1. tetragonal Mg2Ir2Si (#127): TM calculated band-gap energy 0.0 eV
2. monoclinic Ta4W3Mo4 (#12), (110) face, thickness t = 13.3 Å: HSE12s calculated band-gap energy 0.0 eV
3. tetragonal TiCoGe2 (#129), (100) face, thickness t = 3.7 Å: HSE06 calculated band-gap energy 0.0 eV
4. SnS2 (Fd-3m): MN15 calculated band-gap energy 3.4 eV [measured: SnS2 (CdI2 type, P-3m1): band gap 2.21 eV (indirect, optical absorption)]
5. hexagonal Fe6Ge2P (#189), (10-10) face, thickness t = 5.5 Å: HSE06 calculated band-gap energy 0.0 eV
6. monoclinic MnFeS3 (#11), (010) face, thickness t = 8.1 Å: HSEsol calculated band-gap energy 0.0 eV
7. gallium-III (#139), (110) face, thickness t = 9.9 Å: HSE06 calculated band-gap energy 0.0 eV [measured: bulk Ga (Cmce): band gap 0 eV (a metal, no gap)]
8. rhombohedral SbSe2 (#166), 2D slab, thickness of 2 layers: HSE06+D3(BJ) calculated band-gap energy 0.0 eV
9. Ti2ZrMoSe8 (C2/m), sheet, 1 layer: HSEsol calculated band-gap energy 0.0 eV
10. Ni2AgSn, (100)-oriented film, film thickness ca. 9 Å, {0001} surface in the underlying hexagonal setting, Ge substitution at the outermost Sn positions: PBEsol calculated band-gap energy 0.0 eV
11. orthorhombic AgBiSF2 (#63): HISS+SOC calculated band-gap energy 3.4 eV
12. tetragonal TaNb2O6 (#136): optB88-vdW calculated band-gap energy 0.0 eV
13. orthorhombic Zr3B4 (#71), (010) face, thickness t = 8.8 Å: r²SCAN calculated band-gap energy 0.0 eV
14. ZrCo2P2, (100)-oriented film, roughly 7 angstroms thick, using the ordered phase's crystallographic axes, outermost cobalt atoms replaced by manganese: r²SCAN calculated band-gap energy 0.0 eV
15. orthorhombic Ra2AuO3 (#71), (001) face, thickness t = 20.1 Å: r²SCAN calculated band-gap energy 0.0 eV
16. orthorhombic MoIr2 (#63): PBEsol calculated band-gap energy 0.0 eV